Calculated properties

Formula, System, Functional, Remark, "Common logarithm of the barrier-crossing frequency per free site, in s⁻¹, from the gas at 1 Torr and 400 °C", "Common logarithm of the barrier-crossing frequency per free site, in s⁻¹, from the gas at 1 Torr and 600 °C", "Common logarithm of the barrier-crossing frequency per free site, in s⁻¹, from the gas at 1 Torr and 800 °C", "Common logarithm of the barrier-crossing frequency per free site, in s⁻¹, from the gas at 1 Torr and 1000 °C"
otherwise H-covered Si(110), "reaction BCl3(g) → BCl2* + Cl* (dissociative adsorption) at two bonded surface atoms (bare Si and bare Si), 1.25 nm² cell", transition-state theory on rev-vdW-DF2//r2SCAN+rVV10, r2SCAN+rVV10 missed its lab check on barriers; a barrierless path may exist, 3.7, 3.4, 3.2, 3.1